{"formula": "O vacancy close to the Ge(001)/SiO₂ interface", "case": "4.0 Å into the amorphous SiO2 from interface 2, at a site bonded to 2 Si, Fermi level at the VBM of Ge, against O2 molecules", "xc": "HSE06", "remark": "one site in one model; not checked against measurements", "formation energy for a defect charge of 0 [eV]": 5.26}
{"formula": "atomic O adsorbed on Si-terminated NbSi2(10-12) precovered with 13.7 Si per nm²", "case": "1.53 nm² cell", "xc": "rev-vdW-DF2", "remark": "this method missed its lab check on clean surfaces; the layer has a lower arrangement that the search missed", "energy of formation from H₂O(g) and H₂(g) [eV]": -1.30}
{"formula": "an O vacancy near the interface of amorphous SiO2 on β-Ga2O3(-201)", "case": "1.7 Å into the β-Ga2O3 from interface 2, at a site bonded to 3 Ga, Fermi level at the VBM of β-Ga2O3, against O2 molecules", "xc": "HISS", "remark": "one site in one model; a nearby site is lower; a lower state of another sort isn't counted; not converged with the cell's size; not checked against measurements", "formation energy for a defect charge of +2 [eV]": -3.12}
{"formula": "an O vacancy near the interface of SiO2 on the polar faces of Al0.25Ga0.75N", "case": "1.8 Å into the amorphous SiO2 from interface 2, the N face, (000-1), of Al0.25Ga0.75N against SiO2, at a site bonded to 1 Ga + 1 Si, Fermi level at the VBM of Al0.25Ga0.75N, against O2 molecules", "xc": "r2SCAN", "remark": "one site in one model; not checked against measurements", "formation energy for a defect charge of 0 [eV]": 4.06}
{"formula": "atomic H adsorbed on Al-terminated RuAl(100) precovered with 13.0 H per nm²", "case": "simulation cell of 1.07 nm² in the surface plane", "xc": "rev-vdW-DF2", "remark": "this method missed its lab check on clean surfaces", "ΔEf (vs. H₂(g)) [eV]": -0.31, "change in E_ads with respect to the pristine surface (positive = less strongly bound) [eV]": -0.12}
{"formula": "V_C close to the interface between nitrided SiO₂ and the polar faces of 4H-SiC", "case": "3.2 Å into the 4H-SiC from interface 2, the C face, (000-1), of 4H-SiC against nitrided SiO2, at a site bonded to 4 Si, Fermi level at the VBM of 4H-SiC, against graphite", "xc": "HSE06", "remark": "one site in one model; includes a wider rearrangement of the stack; the carrier is trapped on other atoms nearby; involves a charge that breaks a bond of the interface's own; not checked against measurements", "formation energy for a defect charge of +1 [eV]": 2.16, "formation energy for a defect charge of 0 [eV]": 3.43}
{"formula": "Cu(dmap) adsorbed on Al-terminated θ-CuAl2(001) precovered with 10.9 O per nm²", "case": "1.83 nm² cell, dmap: 1-dimethylamino-2-propoxide", "xc": "r2SCAN+rVV10//rev-vdW-DF2", "remark": "the same calculation in rev-vdW-DF2 missed its lab check on clean surfaces; the surface itself rearranges; the layer rearranges into a lower form than its reference", "formation energy relative to Cu(s), CH₄(g), H₂O(g), NH₃(g) and H₂(g) [eV]": 3.10}
{"formula": "near-interfacial O_i defect in an a-Al₂O₃/a-InGaZn₄O₇ stack", "case": "0.7 Å into the amorphous Al2O3 from interface 1, bonded to 1 Al + 3 Zn at charge +1, bonded to 1 Al + 1 Ga + 1 Zn at charge -2, Fermi level at the VBM of amorphous InGaZn4O7, against O2 molecules", "xc": "HISS", "remark": "one site in one model; not converged with the cell's size; not checked against measurements", "formation energy for a defect charge of -2 [eV]": 4.67}
{"formula": "SiF2N(CH3)2 adsorbed on Si-terminated ZrSi2(021) (axes c < a < b)", "xc": "r2SCAN+rVV10//rev-vdW-DF2", "remark": "the same calculation in rev-vdW-DF2 missed its lab check", "E_f vs. CH₄(g), NH₃(g), SiH₄(g), HF(g) and H₂(g) [eV]": -2.37}
{"formula": "SiH₂SiH₂ on (010)-oriented ScSi with a mixed Sc/Si terminating layer (crystal axes chosen so that c < a < b)", "xc": "rev-vdW-DF2", "remark": "this method missed its lab check", "energy of formation from SiH₄(g) and H₂(g) [eV]": -1.57}
{"formula": "In vacancy near the interface of HfO₂ on In-terminated InAs(001)", "case": "6.7 Å into the InAs from interface 2, the lower cation-terminated (001) face of InAs against HfO2, at a site bonded to 4 As, Fermi level at the VBM of InAs, against tetragonal In", "xc": "HSE06", "remark": "one site in one model; a hybrid's energy for a metal is a doubtful reference; not checked against measurements", "formation energy for a defect charge of -2 [eV]": 4.27, "formation energy for a defect charge of -3 [eV]": 4.85}
{"formula": "near-interface Ga_Al in an a-Al₂O₃/a-InGaZnO₄ stack", "case": "1.3 Å into the amorphous Al2O3 from interface 2, at a site bonded to 4 O, Fermi level at the VBM of amorphous InGaZnO4, against α-Ga and fcc Al", "xc": "HISS", "remark": "one site in one model; a hybrid's energy for a metal is a doubtful reference; not checked against measurements", "formation energy for a defect charge of 0 [eV]": 3.12}